Calculated properties

crystal  symmetry  theory  result
ScNb₂Zn₆ intermetallic  P6/mmm, #191  PET-OMat-S (machine-learned potential)  C44 62.69 GPa; νH 0.268; polycrystalline longitudinal sound velocity 5.146 km s⁻¹; S-wave velocity of the polycrystalline material 2.899 km s⁻¹; Debye temperature from elastic constants 379.4 K
VIn2F4  I4/mmm  GGA-PBEsol  C44 -2.06 GPa; highest spin magnetic moment among all atomic sites 1.531 μB
TaW₂Mo₂ intermetallic  I4/mmm, #139  MACE-MPA-0 (machine-learned potential)  C44 103.0 GPa; νH 0.336; polycrystalline longitudinal sound velocity 5.712 km s⁻¹; S-wave velocity of the polycrystalline material 2.840 km s⁻¹; Debye temperature from elastic constants 374.2 K
Cs₂PbZnF₆ (cesium lead zinc fluoride)  Fm3̄m, #225  GGA-PBEsol  C44 19.44 GPa; νH 0.325; polycrystalline longitudinal sound velocity 3.887 km s⁻¹; S-wave velocity of the polycrystalline material 1.980 km s⁻¹; Debye temperature from elastic constants 252.1 K
Mg₄Pt₂GaSi (magnesium platinum gallium silicide)  P6̄m2, #187  PET-OMAD-S (machine-learned potential)  C44 47.44 GPa; νH 0.265; polycrystalline longitudinal sound velocity 4.821 km s⁻¹; S-wave velocity of the polycrystalline material 2.725 km s⁻¹; Debye temperature from elastic constants 350.0 K
CuSbN₂  I4̄2d, #122  PET-OMAD-S (machine-learned potential)  C44 49.19 GPa; νH 0.381; polycrystalline longitudinal sound velocity 5.184 km s⁻¹; S-wave velocity of the polycrystalline material 2.275 km s⁻¹; Debye temperature from elastic constants 324.1 K
PdCuSc₂ intermetallic  Fm3̄m, #225  GGA-PBEsol  C44 49.00 GPa; νH 0.340; polycrystalline longitudinal sound velocity 5.101 km s⁻¹; S-wave velocity of the polycrystalline material 2.511 km s⁻¹; Debye temperature from elastic constants 326.1 K
TiCu₂Ag intermetallic  P4mm, #99  MACE-MPA-0 (machine-learned potential)  C44 64.83 GPa; νH 0.381; polycrystalline longitudinal sound velocity 4.239 km s⁻¹; S-wave velocity of the polycrystalline material 1.858 km s⁻¹; Debye temperature from elastic constants 254.7 K
NiAuIn₄ intermetallic  P4/mmm, #123  PET-OMat-S (machine-learned potential)  C44 28.68 GPa; νH 0.305; polycrystalline longitudinal sound velocity 3.286 km s⁻¹; S-wave velocity of the polycrystalline material 1.740 km s⁻¹; Debye temperature from elastic constants 205.6 K
CsAcSe2  P63/mmc  SevenNet-l3i5+D3(BJ) (machine-learned potential)  C44 16.58 GPa; S-wave velocity of the polycrystalline material 1.560 km s⁻¹; Debye temperature from elastic constants 155.8 K
In₆NP₄As  P3m1, #156  GGA-PBEsol  C44 26.45 GPa; νH 0.315; empirical-model Hv 4.384 GPa; polycrystalline longitudinal sound velocity 4.552 km s⁻¹; S-wave velocity of the polycrystalline material 2.368 km s⁻¹; Debye temperature from elastic constants 273.1 K
Nb₂ZrCN₂  I4mm, #107  PET-MAD-S 1.6 (machine-learned potential)  C44 103.0 GPa; νH 0.261; polycrystalline longitudinal sound velocity 7.483 km s⁻¹; S-wave velocity of the polycrystalline material 4.256 km s⁻¹; Debye temperature from elastic constants 623.0 K
YKPo₂  P6₃/mmc, #194  PET-MAD-S 1.6 (machine-learned potential)  C44 17.68 GPa; νH 0.266; polycrystalline longitudinal sound velocity 2.961 km s⁻¹; S-wave velocity of the polycrystalline material 1.671 km s⁻¹; Debye temperature from elastic constants 165.2 K
YCuGe (yttrium copper germanide)  P6₃mc, #186  MACE-MPA-0 (machine-learned potential)  C44 56.66 GPa; νH 0.267; polycrystalline longitudinal sound velocity 4.630 km s⁻¹; S-wave velocity of the polycrystalline material 2.610 km s⁻¹; Debye temperature from elastic constants 322.6 K
BaNi₂Cu₃ intermetallic  P6/mmm, #191  PET-OMat-S (machine-learned potential)  C44 50.11 GPa; νH 0.323; polycrystalline longitudinal sound velocity 4.171 km s⁻¹; S-wave velocity of the polycrystalline material 2.135 km s⁻¹; Debye temperature from elastic constants 282.1 K
YAuSe₂ (yttrium gold selenide)  R3̄m, #166  DFT-LDA  C44 -5.43 GPa